Computed values

| Formula | Space group | Theory | Small-sphere absorption in water over the 400–700 nm range [μm²/μm³] | Small-sphere absorption in water over the 700–1350 nm range [μm²/μm³] |
|---|---|---|---|---|
| Ag5Br6 | #12 | r2SCAN+rVV10 | 0.69 | 20 |
| SrPtGa6 | #123 | DFT (r2SCAN) | 15 | 5.2 |
| MgNi2Bi4 | #63 | r2SCAN+rVV10 | 14 | 5.7 |
| Sc4BiPTe2 | #10 | DFT (r2SCAN) | 13 | 7.1 |
| V3MoCr2 | P4/mmm | DFT (r2SCAN) | 8.3 | 4.4 |
| Sc3In2 | #166 | DFT (r2SCAN) | 15 | 6.6 |
| La2RhSn6 | Amm2 | DFT (r2SCAN) | 15 | 5.8 |
| Hf4AuInC2 | #187 | DFT (r2SCAN) | 17 | 6.0 |
| La2Pt4GaAs3 | #115 | DFT (r2SCAN) | 16 | 8.2 |
| Sc2Mg2CuAu2Zn | #115 | DFT (r2SCAN) | 28 | 4.3 |
| Pt9GaAl2 | #123 | DFT (r2SCAN) | 8.9 | 3.4 |
| Sr2Pd3Zn4Al | #115 | DFT (r2SCAN) | 28 | 4.0 |
| La2RuAu | #10 | DFT (r2SCAN) | 14 | 4.1 |
| Sc5Mg2 | #139 | DFT (r2SCAN) | 21 | 5.9 |
| LaCu2Zn5 | Immm | DFT (r2SCAN) | 21 | 3.1 |
| CuNb4S8 | #194 | DFT (r2SCAN) | 5.2 | 7.2 |